Q: What does GGA-PBEsol give for In3Ga2P2As3 (Cm)?
A: The bulk modulus is 65 GPa.

Q: What does HSE give for the (100) surface of NbMoN (P4/nmm) (7.7 Å film) (remark: doubtful: it includes the strain energy of another functional's geometry)?
A: The surface energy is 3.39 J/m2.

Q: What does MACE-MPA-0 (machine-learned potential) give for Sc6Sn2N (Fm-3m)?
A: The longitudinal acoustic velocity (polycrystalline average) is 5.374 km/s, the S-wave velocity of the polycrystalline material is 2.889 km/s and the Debye characteristic temperature from elastic data is 350.9 K.

Task: estimate the r2SCAN+D3(BJ)-ATM result for an In substitutional on Mg (14-fold site) in Mg4Zn3 (P6/mmm) (1 out of 24).
Answer: DOS within ~0.4 eV of EF 0.289 states/eV per atom